dissociation of adsorbed TiCl3 into TiCl2* and Cl* on Al-terminated Al3Ti(110) by rev-vdW-DF2 (remark: this method puts whole depositions too far uphill) => reaction energy (each species adsorbed separately) 0.28 eV
substitutional nitrogen impurity (N_O) in amorphous In-Ga-Zn-O of composition In:Ga:Zn = 1:1:4 by DD-PBE0 (remark: a learned potential made the glass; not checked against measurements, and a related check on crystals missed; the sites that gave a value needn't be typical) => standard deviation over sites of the reaction energy of filling the O vacancy (from ½N2, charge 0 when empty and -1 when filled, Fermi level at the conduction band minimum) 0.60 eV, standard deviation over sites of the reaction energy of filling the O vacancy (from ½N2, charge +2 when empty and -1 when filled, Fermi level at the conduction band minimum) 0.51 eV
amorphous HfO2 with 6.7 OH per nm², reaction HfI4 → HfI3* + I*, 1.19 nm² cell, gas at 10 Pa by transition-state theory on r2SCAN+rVV10 (remark: this method missed its lab check on sticking probabilities; one patch of a glass that a learned potential made) => log10 of the prefactor of the reaction from the adsorbed state in s⁻¹ (250 °C) 12.1, log10 of the rate constant of the reaction from the adsorbed state in s⁻¹ (250 °C) 5.6
cleavage of free Al(O)H⁺ into AlO and H with the charge retained on the H fragment by ωB97M-V//ωB97X-D3(BJ) (remark: not checked against measurements) => dissociation energy at 0 K 6.90 eV
diamond-cubic germanium, Si on a lattice site adjacent to F at an interstitial site (Si_{Ge}–F_{i}), at the measured lattice, charge +1, atom: F with 1 Si at 1.69 Å and 1 Ge at 1.99 Å, part of the defect by r2SCAN ΔSCF (remark: such values missed their lab check, which had only other elements; one k-point can split like atoms by about 0.3 eV) => core-level F 1s binding-energy shift (relative to interstitial F at charge -1) 4.85 eV, initial-state part of the F 1s shift (relative to interstitial F at charge -1) 4.12 eV, final-state (screening) part of the F 1s shift (relative to interstitial F at charge -1) 0.73 eV
rutile TiO2 with 1 Ca for Ti and 1 O vacancy in 12 formula units, lowest arrangement found, stress-free, space group Pm, the ideal rutile cell's axes a ≤ b, single domain at 0 K and fixed strain by DFT (LDA) (remark: the same calculation in r2SCAN+rVV10 missed its lab check; the rutile cell is partly reconstructed; the rutile cell can't hold a distortion that may lower it; functionals disagree on whether it's polar; the cell is polar, so this may be a frozen ferroelectric's response; undoped rutile TiO2 comes out much too soft) => lowest principal static permittivity 88.0, middle principal static permittivity 145, highest principal static permittivity 199
Si(100)-(2×1) with the dangling bond of every dimer atom saturated by one H, reacted 2,2,6,6-tetramethyl-3,5-heptanedione (enol) (turned into C11H21O2 (with H from the slab, on Si)), surface coverage 0.42 nm⁻² by r2SCAN on r2SCAN+rVV10 geometries (remark: other products may be lower) => shift of the vacuum level by the adsorbate (relative to the adsorbate-free surface) -0.10 eV
clean (100)-oriented TiN surface, reaction MeSH → SMe* + H* (by S-H scission, with the H going to the surface's N; MeSH = methanethiol), slab cell with a surface area of 1.16 nm² by RPBE//r2SCAN+rVV10 (remark: r2SCAN+rVV10 missed its lab check on barriers) => activation barrier (from the adsorbed state) 0.35 eV, transition-state energy (relative to the separated reactants) 0.31 eV
amorphous In-Zn oxide (In:Zn = 1:3), Zn atom (neighbours O at 1.96, 1.99 and 2.01 Å; H at 1.78 Å; nearest metal Zn at 2.80 Å; 1.78 Å from the defect) at an O vacancy holding one H (charge +1; as H on metal; the missing O was bonded to 1 In and 3 Zn; nearest metals In at 1.9 Å, Zn at 2.0 Å, Zn at 2.0 Å, Zn at 2.3 Å and Zn at 3.4 Å) by HSE06 ΔSCF on r2SCAN geometries (remark: not checked against measurements; a learned potential made the glass; includes a lasting rearrangement of the glass; without the cell's charged background, about 0.2 eV higher per unit of positive charge) => core-level Zn 2p binding-energy shift (relative to its element's mean in the defect-free film) 0.42 eV
amorphous InGaZnO4 (cooled at 3 K/ps), O atom (neighbours Ga at 1.88 Å (which has 3 O), Ga at 1.89 Å (4 O), In at 2.16 Å (5 O); 2.55 Å from the defect) at interstitial H (charge -1; as H on metal; nearest metals Ga at 1.6 Å, In at 2.1 Å, Zn at 2.6 Å, Zn at 3.2 Å and Zn at 3.3 Å) by r2SCAN ΔSCF (remark: not checked against measurements; a learned potential made the glass; usually not the lowest form at this charge; includes a lasting rearrangement of the glass; without the cell's charged background, about 0.2 eV higher per unit of positive charge) => core-level O 1s binding-energy shift (relative to its element's mean in the defect-free film) 0.00 eV
cubic diamond (carbon), Au on a lattice site (Au_{C}), lowest-energy structure taken separately for each charge by DD-r2SCAN => relaxation volume (charge 0) 15.5 Å³, slope of the formation energy with tensile biaxial strain in the (001) plane (charge 0) -810 meV/%, slope of the formation energy with tensile strain under uniaxial stress along [110] (charge 0) -401 meV/%
platinum silicide (111) surface (Pnma), outer planes as cut: Si/Pt/Pt/Si at depths of 0.0/0.8/1.1/1.9 Å, axes: 5.7 × 3.6 × 6.0 Å by RPBE//rev-vdW-DF2 (remark: not checked against measurements; the surface reconstructs far from this termination) => work function 4.77 eV [measured: PtSi (Pnma): work function = 4.97 eV]